Simulation summary

compound; symmetry; case; method; result
Ni3PdSn3; Cm; -; HSE06; near-Fermi-level density of states (DOS, window half-width ≈ 0.2 eV) 0.415 states/eV per atom
Sc2Rh4ZnSn; R-3m; -; HSEsol; near-Fermi-level density of states (DOS, window half-width ≈ 0.2 eV) 0.113 states/eV per atom
rhombohedral HfTi3C2N2; No. 166; -; HSE06; near-Fermi-level density of states (DOS, window half-width ≈ 0.2 eV) 0.252 states/eV per atom
NbVRu3Si2; R3m; +1% biaxial strain in the (0001) plane; AM05; near-Fermi-level density of states (DOS, window half-width ≈ 0.2 eV) 0.131 states/eV per atom
tetragonal YAu2Sn2 intermetallic; No. 129; -; r2SCAN; near-Fermi-level density of states (DOS, window half-width ≈ 0.2 eV) 0.294 states/eV per atom
tetragonal Ca2NiAu3Ga4 intermetallic; No. 115; biaxial ε∥ = +1.2%, (100) plane; HISS; "near-Fermi-level density of states (DOS, window half-width ≈ 0.2 eV) 0.336 states/eV per atom; mean in-plane stress (negative in compression) 1.119 GPa"
Mg5Hf3; I4/mmm; -; BLYP; near-Fermi-level density of states (DOS, window half-width ≈ 0.2 eV) 0.968 states/eV per atom
tetragonal ScAuIn5 intermetallic; No. 123; -; r2SCAN+D3(BJ)-ATM; near-Fermi-level density of states (DOS, window half-width ≈ 0.2 eV) 0.389 states/eV per atom
tetragonal SnGeSi2N4; No. 82; -; LDA; near-Fermi-level density of states (DOS, window half-width ≈ 0.2 eV) 0.150 states/eV per atom
monoclinic zirconium osmium silicide Zr2OsSi2; No. 12; -; HSE03; near-Fermi-level density of states (DOS, window half-width ≈ 0.2 eV) 0.288 states/eV per atom
FeRuIr4; P2/m; -; LDA; "near-Fermi-level density of states (DOS, window half-width ≈ 0.2 eV) 1.010 states/eV per atom; spin polarization around the Fermi energy 3.84 %; maximum site-projected spin moment 1.838 Bohr magnetons"
Sc3RuGa3Ge2; P-62m; -; OFR2; near-Fermi-level density of states (DOS, window half-width ≈ 0.2 eV) 0.266 states/eV per atom